Computed values

orthorhombic CoTl3Br6 [#36] was studied in r2SCAN+U+rVV10, where its total DOS at the Fermi energy calculated with SOC equals 0.62 per eV per atom. B2 AuZn [Pm-3m] was studied in DFT-r2SCAN, where its total DOS at the Fermi energy calculated with SOC equals 0.23 per eV per atom.